| compound | symmetry | method | result |
|---|---|---|---|
| ZrMoN2 | P-6 | PET-OMAD-S (machine-learned potential) | lowest optical phonon at the zone centre (negative if imaginary) 171.3 cm⁻¹ |
| Rb$_{4}$AuI$_{2}$Cl | P2/m | DFT (PBEsol) | lowest optical phonon at the zone centre (negative if imaginary) 23.97 cm⁻¹; mean electronic relative permittivity 2.996; long-wavelength refractive index (mean over directions) 1.731 |
| WPt2In | P4/mmm | PET-MAD-S 1.6 (machine-learned potential) | lowest optical phonon at the zone centre (negative if imaginary) 73.25 cm⁻¹ |
| YCuSSe | P3m1 | r2SCAN meta-GGA | lowest optical phonon at the zone centre (negative if imaginary) 83.03 cm⁻¹; mean lattice thermal conductivity at 300 K 3.502 W/(m K); lattice thermal conductivity across the c axis at 300 K 3.844 W/(m K); lattice thermal conductivity along the c axis at 300 K 2.820 W/(m K); mean lattice thermal conductivity at 300 K with a single isotope of each element 3.517 W/(m K) |